DFT results

crystal & symmetry & case & method & result \\
\hline
ordered Ga₀.₅Al₀.₅P & R3m & temperature: 300 & DFT (r2SCAN) & c-axis lattice thermal conductivity at room temperature from the Boltzmann transport equation with r2SCAN 45.87 W/mK \\
BaCo(SO4)2 & R-3 & - & r2SCAN+U & mean atomic volume 12.7 Å³/atom \\
Sb₄Si₃O₁₂ & C2 & - & DFT (r2SCAN) & pressure coefficient of the mean refractive index 40.95 10⁻³ per GPa; maximum stress-optic constant C 35.61 per TPa; maximum M2 (longitudinal acoustic mode) 57.46 10⁻¹⁵ s³/kg; Brillouin figure (n⁷p²/ρv)_max 933.1 10⁻⁹ m² s/kg \\
SrZr₂N₃ & P3̄m1 & - & DFT (r2SCAN) & density 6.34 g/cm³; formation energy ΔEcp relative to the most competing phases -10 meV per atom; crystal binding energy relative to isolated atoms 6.29 eV/atom; density of states at the Fermi level 0.22 per eV per atom \\